Calculations on a surface Hf atom (bonded to 6 O, and to C of the adsorbate; 0.9 Å below the adsorbate-free surface's top heavy atom; one of 2 alike) beside the adsorbed product of the step CCTBA → CO* + C11H10Co2O5* (CCTBA dissociates at its Co-C bond) on bare m-HfO2(-111) surface (coverage 0.76 × 10¹⁴ cm⁻²) with r²SCAN ΔSCF on r²SCAN+rVV10 geometries (remark: its lab check passed, but had no case like this; its calibration, in a metal, may not carry over; the product may have lower forms; less sure, as electrons probably drifted into a level that the hole pulls down; less sure for a transition metal in a compound) yield a Hf 4f7/2 BE (vs. E_vac of the adsorbate-free surface, one-point calibration to experiment) of 21.42 eV.